Simulation summary

Q: What does PET-OMat-S (machine-learned potential) give for the Pd-Cd compound Pd2Cd [C2/m, monoclinic] (remark: without LO-TO splitting)?
A: The highest Γ-point phonon frequency is 187 cm^-1.

Task: estimate the DFT (LDA) result for beryllium cobalt silicide (BeCo2Si) [P4/mmm, tetragonal] (remark: without LO-TO splitting).
Answer: highest Γ-point phonon frequency 527 cm^-1

Q: What does PET-MAD-S 1.6 (machine-learned potential) give for CsICl6 [R-3] (remark: without LO-TO splitting)?
A: The highest Γ-point phonon frequency is 275 cm^-1.

Q: What does PET-MAD-S 1.6+D3(BJ) (machine-learned potential) give for ordered RbNaAuSb0.5P0.5 [Pm, monoclinic] (remark: without LO-TO splitting)?
A: The highest Γ-point phonon frequency is 318 cm^-1.